| formula | space group | method | G [GPa] | E-modulus [GPa] |
|---|---|---|---|---|
| Ta₂Fe₃Ga intermetallic | P6₃/mmc | r2SCAN | 106 | 268 |
| LuPtGa₅ intermetallic | P4/mmm | r2SCAN | 40 | 105 |
| Na2HgSiTe4 | I-42m | r2SCAN+rVV10 | 10 | 26 |
| Na2SiO3 | Cmc21 | r2SCAN | 38 | 95 |
| scandium hafnium nitride (ScHf₃N₄) | Pm3̄m | r2SCAN | 185 | 451 |
| ZnInAsSe | Pca2₁ | r2SCAN | 28 | 73 |
| BiSnO₂Cl | Cmcm | r2SCAN+rVV10 | 29 | 74 |
| cadmium titanium niobium oxide (CdTiNb₂O₈) | P2 | r2SCAN | 59 | 158 |